Simulation summary

| Compound | Space group | Case | Theory | Computed band gap [eV] |
|---|---|---|---|---|
| Sc4ZrRh | #12 | (110)-oriented surface, 9.4 Å film | DFT-PBEsol | 0.00 |
| CdSnTe2 | #123 | - | M06-SX | 0.00 |
| Co2Pt | #12 | (100)-oriented surface, 7.7 Å film | HSEsol | 0.00 |
| CdGeN2 | Pna21 | (010) surface, 3.4 Å film | DFT-HSE06 | 2.42 |
| SrCaGeS4 | Fdd2 | - | DFT-HSE06 | 3.33 |
| Sc3Rh4Zn | #166 | (10-10)-oriented surface, 5.1 Å film | HISS | 0.00 |
| Fr2TeCl6 | #225 | - | DFT-HSE06 | 3.60 |
| MnPdNiGa | #119 | (100)-oriented surface, 3.8 Å film | HISS | 0.00 |
| WPt5 | Cmmm | (100) surface, 7.8 Å film | DFT-HSE06 | 0.00 |
| AgBi2Se3Cl | #11 | (010)-oriented surface, 6.1 Å film | DFT-HSE06 | 1.90 |
| MgZr2Au3 | - | (101) film, about 12 Å thick ({301} on the underlying tetragonal axes), with Cu for the outermost Au | HISS | 0.00 |
| Hf3RhCu2 | - | (110) thin film, about 9 Å thick ({110} on the underlying cubic axes), with Ag for the outermost Cu | DFT-PBEsol | 0.00 |